According to r2SCAN+U, RbBaCoF6 (F-43m, No. 216) has a ΔE for F2 release of 3.74 eV per molecule and a first-step weight loss due to F2 release of 4.8 %.
At the r2SCAN+U level, K2NaVF6 (Fm-3m, No. 225) shows a ΔE for F2 release of 9.43 eV per molecule and a first-step weight loss due to F2 release of 7.1 %.
At the r²SCAN level, NaGdPd2F8 (I422, No. 97) shows a ΔE for F2 release of 4.23 eV per molecule and a first-step weight loss due to F2 release of 13.9 %.
At the r²SCAN level, PbGeF8 (P42/m) shows a ΔE for F2 release of 1.46 eV per molecule and a first-step weight loss due to F2 release of 8.8 %.
At the r2SCAN+U level, Mn5Sb2F30 (P-1, No. 2) shows a ΔE for F2 release of 2.15 eV per molecule and a first-step weight loss due to F2 release of 8.7 %.
At the r2SCAN+U level, K3CoF6 (P-1, No. 2) (remark: the crystal is unstable) shows a ΔE for F2 release of 4.30 eV per molecule.
According to r2SCAN+U, CsFeF6 (R-3, No. 148) has a ΔE for F2 release of 1.11 eV per molecule and a first-step weight loss due to F2 release of 12.6 %.
According to r²SCAN, PbSbF9 (C2/c, No. 15) has a ΔE for F2 release of 1.53 eV per molecule and a first-step weight loss due to F2 release of 7.6 %.
According to r2SCAN+U, Rb2CoF6 (Fm-3m, No. 225) has a ΔE for F2 release of 2.38 eV per molecule and a first-step weight loss due to F2 release of 5.5 %.
According to r²SCAN, AgF (P63/mmc, No. 194) has a ΔE for F2 release of 4.06 eV per molecule and a first-step weight loss due to F2 release of 3.7 %.